Calculated properties

Crystal  Symmetry  System  Method  Result
ZrSc5N6  C2/m, monoclinic  -  phonons alone in r2SCAN, at 300 K  electron λ_mfp (300 K, r2SCAN) 19.8 nm
RuC  F-43m  -  DFT-HSE06  magnetic moment per atom 0.0 μB per atom
BiNb7  P4/nmm, tetragonal  -  DFT-r2SCAN  calculated electronic band gap 0.0 eV
B2PN (102)  I-42d, tetragonal  -  DFT-r2SCAN  specific surface energy 1.4 J/m2
W2TiO8  C2/c, monoclinic  -  r2SCANh, of the electrons alone, at long wavelengths  birefringence δ 0.140; refractive index 2.210
ScIr3B  Pm-3m  (210) surface  r2SCAN+rVV10  specific surface energy 2.7 J/m2
Ag2NOF7  P1, triclinic  -  r2SCAN+rVV10  ρ 4.36 g/cm^3; energy above the convex hull of competing phases -2 meV/atom; crystal binding energy relative to isolated atoms 2.85 eV/atom
BeGeN2  Pmc21  -  Boltzmann equation in r2SCAN  relative coherence contribution to the lattice thermal conductivity at room temperature (BTE, r2SCAN) 0.00 %; κL anisotropy (max/min) at room temperature from the r²SCAN phonon BTE 2.07; worst-direction phonon thermal conductivity kph at room temperature (Boltzmann transport, r2SCAN) 56.17 W/m·K; mean fractional phonon linewidth at room temperature from r²SCAN Boltzmann transport calculations 0.20 %; directionally averaged lattice contribution to the thermal conductivity at room temperature (DFT, r2SCAN) 77.7 W/m·K